{"compound": "CsVAs2O7", "space_group": "C2, No. 5", "system": "+4.5% biaxial strain in (010), no Poisson relaxation", "method": "LAK", "largest atomic spin magnetic moment [Bohr magnetons]": 1.867}
{"compound": "ZrHfGa4", "space_group": "P6/mmm, No. 191", "method": "r2SCAN+SOC", "heat of formation [eV per atom]": -0.48}